compound; symmetry; method; remark; result
VTi3Si2Ge2; Pmmm, #47; MACE-MPA-0 (machine-learned potential); -; atomic volume 15.0 Å3/atom
In2GaP2Sb; P3m1, #156; DFT-HSE06; -; frequency of the lowest Γ-point optical mode (negative values denote imaginary frequencies) 40.08 1/cm
LuNbS4; P2/c; DFT-PBEsol; doubtful; "mean electronic dielectric constant ε_∞ 13.42; orientationally averaged refractive index in the long-wavelength limit 3.663"
CdZrAg; P63/mmc, #194; DFT-r2SCAN; -; "average DOS within approximately ±0.2 eV of the Fermi level 0.431 states/eV per atom; ħω_p (directional average) 4.331 eV; basal-plane Drude plasma energy ħω_p 2.366 eV; ħω_p,c 6.714 eV; mean ρ_0 × λ over crystal directions 15.57 10⁻¹⁶ Ω m²; in-plane ρλ product 39.61 10⁻¹⁶ Ω m²"